compound & symmetry & theory & result \\
\hline
Pt2TiGa & Pmmn & DFT-r2SCAN & density of electronic states at ε$_{F}$ 0.61 per eV per atom \\
LaInSe2 & Amm2 & r2SCAN + spin-orbit coupling & spin splitting ΔE$_{VB}$ 16 meV; k-linear spin-splitting coefficient of the valence band 0.54 eV Å; conduction-band spin splitting Δ$_{c}$ 0.00 meV \\
CaLaCuAu & F-43m & DFT-r2SCAN & cell volume per atom 24.2 Å³/atom \\
ZrCuSi & Pnma & DFT-r2SCAN & absorption cross section per particle volume (C$_{abs}$/V) for a small sphere immersed in water, 400 to 700 nm 13 μm²/μm³; absorption cross section per particle volume (C$_{abs}$/V) for a small sphere immersed in water, 700 to 1350 nm 5.7 μm²/μm³ \\
In$_{3}$AlF$_{6}$ & Fmmm & DFT-r2SCAN & n(F 2p) per atom summed over filled states 5.6; DOS-weighted average of E − E$_{VBM}$ over occupied F 2p states -4.56 eV \\
YCoAl & Pnma & DFT-r2SCAN & calculated energy band gap 0.00 eV \\
Li$_{2}$HgBr$_{4}$ & I-4 & r2SCAN+rVV10 & cell volume per atom 28.0 Å³/atom \\
Ni$_{4}$Cu$_{7}$Zn & P-1 & DFT-r2SCAN & cell volume per atom 11.2 Å³/atom \\
K2Cd(N3)4 & C2/m & GW (G0W0@r2SCAN) & calculated E$_{g}$^dir 6.06 eV; renormalisation factor Z at the valence-band maximum 0.80; QP weight at the CBM 0.82; calculated band-gap energy (incl. SOC) 6.02 eV; calculated minimum vertical band gap in the presence of SOC 6.06 eV \\
Cu2SiSeS2 & Imm2 & r2SCAN shifted to the HSE06 gap & static refractive index n(0) 2.78; high-frequency dielectric constant ε$_{∞}$ 7.74; RI at 589 nm 3.07; birefringence Δn at long wavelengths 0.062; Δn at 589 nm 0.267; threshold energy for direct absorption of 1 per micrometer 1.41 eV \\
C$_{12}$H$_{12}$CoN$_{10}$O$_{2}$ & P2$_{1}$/c & r2SCAN+rVV10 & average volume of cobalt atoms by Bader partitioning 9.3 Å³; average volume of carbon atoms by Bader partitioning 9.8 Å³; average volume of oxygen atoms by Bader partitioning 17.5 Å³; average volume of nitrogen atoms by Bader partitioning 12.7 Å³; average volume of hydrogen atoms by Bader partitioning 4.9 Å³ \\
CaNbO2N & P21/c & r2SCAN + spin-orbit coupling & spin splitting ΔE$_{VB}$ 0.00 meV; k-linear spin-splitting coefficient of the valence band 0.00 eV Å; conduction-band spin splitting Δ$_{c}$ 0.00 meV; conduction-band spin-splitting constant α 0.00 eV Å \\